DFT results

When P substituting for Se (site 1 of 2) in Y5PtSe4 in Fmmm (substitution level 1/12) is calculated with BEEF-vdW, the density of states within about 0.4 eV of the Fermi energy is 0.566 states/eV per atom.

When Ru2PtAg in Cm is calculated with DFT-LDA, the density of states within about 0.4 eV of the Fermi energy is 0.875 states/eV per atom.

We ran PBEsol+SOC on substitutional Cr in Cu (substitution level 1/27) and found that its density of states within about 0.4 eV of the Fermi energy is 0.326 states/eV per atom, its total magnetization of the cell is 3.841 μB, its largest atomic spin magnetic moment is 3.160 μB and its largest orbital moment magnitude on any atom is 0.015 μB.

When a neutral Ti vacancy (5-fold site) in Ti4N3 in I4/mmm (35-atom cell) is calculated with HSE12, the density of states within about 0.4 eV of the Fermi energy is 0.381 states/eV per atom.

We ran DFT (PBEsol) on Fe6IrGa in R-3m and found that its density of states within about 0.4 eV of the Fermi energy is 0.857 states/eV per atom, its spin polarization near the Fermi level is -16.79 % and its largest atomic spin magnetic moment is 2.473 μB.

When Cd substituting for Au (6-fold site) in Au3Sb2 in P21/c (substitution level 1/18) is calculated with HSE03, the density of states within about 0.4 eV of the Fermi energy is 0.297 states/eV per atom.

When Br substituting for S (5-fold site) in Mn2SnS4 in Cmmm (substitution level 1/16) is calculated with DFT (PBEsol), the density of states within about 0.4 eV of the Fermi energy is 0.161 states/eV per atom, the total magnetization of the cell is 0.000 μB and the largest atomic spin magnetic moment is 4.135 μB.

When Lu4B3C4 in P2/m is calculated with OFR2, the density of states within about 0.4 eV of the Fermi energy is 0.214 states/eV per atom.